GGA-PBEsol predicts that C-site B (next to 2 Hf and 4 V) in Hf₂VC₃ [I4/mmm, No. 139] (1 in 15) has a density of states within about 0.4 eV of the Fermi level of 0.345 states/eV per atom.

HSE03 gives a neutral missing Si atom (site 5 of 15) in ordered Sn₀.₀₆₂₅Si₀.₉₃₇₅ [P3m1, No. 156] (64-atom cell) a density of states within about 0.4 eV of the Fermi level of 0.077 states/eV per atom.

OFR2 predicts that a neutral Ga antisite on the Sb site (next to 4 In) in In₄Ga₂As₃Sb₃ [Pm, No. 6] (24-atom cell) has a density of states within about 0.4 eV of the Fermi level of 0.173 states/eV per atom.

r2SCAN+SOC predicts that a neutral Ti interstitial in Hf2Ti2N3 [P-1] (35-atom cell) has a density of states within about 0.4 eV of the Fermi level of 0.413 states/eV per atom.